DFT results

| formula | case | functional | remark | dissociation energy at 0 K [eV] |
|---|---|---|---|---|
| gas-phase dissociation Pd(O2CH)⁻ (rearranged) → Pd + O2CH⁻ | - | ωB97M-V//ωB97X-D3(BJ) | not checked against measurements | 0.89 |
| the gas-phase dissociation Ir(MeCp)(C2H4)⁻ → Ir(C2H4)⁻ + MeCp | - | ωB97M-V//ωB97X-D3(BJ) | not checked against measurements; a ground state's spin is unsure; spin-contaminated | 4.23 |
| the gas-phase dissociation PH2(SMe)⁻ → PH2 + SMe⁻ | - | ωB97M-V//ωB97X-D3(BJ) | not checked against measurements; the ion is at best metastable | 0.73 |
| the gas-phase dissociation CoEt(CO)3⁺ → CoEt(CO)2 + CO⁺ | - | ωB97M-V//ωB97X-D3(BJ) | not checked against measurements; the double hybrid and the other functionals disagree | 8.36 |
| removal of a neutral NCO fragment from SeCl(NCO)⁺ in vacuum to leave SeCl⁺ | - | ωB97M-V//ωB97X-D3(BJ) | not checked against measurements | 2.77 |
| reaction VO(OH)₂⁺(g) → V(OH)₂⁺(g) + O(g) | - | ωB97M-V//ωB97X-D3(BJ) | not checked against measurements; unsure, as CCSD(T) disagrees | 4.34 |
| gas-phase dissociation MoMe3⁻ → MoMe2⁻ + CH3 | - | ωB97M-V//ωB97X-D3(BJ) | not checked against measurements; a ground state's spin is unsure | 2.34 |
| gas-phase dissociation 4-MeOC6H4NH2⁺ → C6H6N⁺ (SMILES Nc1cc[c]cc1) + OCH3 | parent molecule: 4-methoxyaniline | ωB97M-V//ωB97X-D3(BJ) | not checked against measurements | 4.90 |
| gas-phase reaction PBr₂⁻ → PBr + Br⁻ | - | ωB97M-V//ωB97X-D3(BJ) | not checked against measurements | 1.28 |
| gas-phase dissociation CF2BrCF2Br⁻ → CF2BrCF2⁻ (as loosely held pieces) + Br | parent molecule: 1,2-dibromotetrafluoroethane | ωB97M-V//ωB97X-D3(BJ) | not checked against measurements | 1.22 |
| gas-phase dissociation Hf(NEt2)4⁺ → Hf(NEt2)3 + NEt2⁺ (rearranged) | - | ωB97M-V//ωB97X-D3(BJ) | not checked against measurements | 2.52 |
| formation of the ZnH⁻ product ion from gas-phase ZnH(OH)⁻ by OH loss | - | ωB97M-V//ωB97X-D3(BJ) | not checked against measurements; the ion is at best metastable | 3.32 |